Q: What does PBEsol give for CaCuZnAl (space group R3m)?
A: The elastic Debye temperature is 355.7 K.